Calculated properties

amorphous SiO2 surface with an OH density of 4.1 nm⁻², isopropoxodimethylaluminium adsorbed on a full inhibitor layer of (dimethylamino)trimethylsilane (bound by SiMe3(NMe2) + H* → SiC3H9* + C2H7N; 2.8 per nm²), less one molecule per cell,, 1.45 nm² cell by transition-state theory on optB88-vdW//r2SCAN+rVV10 (remark: not checked against measurements; one patch of a glass that a learned potential made; the slab has a lower form; with estimated vibrations) → Arrhenius activation energy of molecular desorption (250 °C) 1.16 eV, log10 of the rate constant of molecular desorption in s⁻¹ (150 °C) 6.1, log10 of the rate constant of molecular desorption in s⁻¹ (250 °C) 8.8, log10 of the rate constant of molecular desorption in s⁻¹ (350 °C) 10.6